Simulation summary

RbBiO2 (C2/c)
functional: HSE
computed band gap: 3.06 eV

Rb6CdBr8F32 (P422)
functional: HSE
computed band gap: 4.62 eV

IrPS (P213)
functional: r²SCAN
computed band gap: 2.10 eV

TlSrPOS3 (Pnma)
functional: r²SCAN
computed band gap: 3.01 eV